## ZrSiO4 (space group I41/amd), In on Si's site
HSE06 results
remark: this charge state isn't settled
nearest-neighbour In–O distance, charge state -3: 2.06 angstrom
indium displacement from the lattice site in the -3 charge state: 0.71 angstrom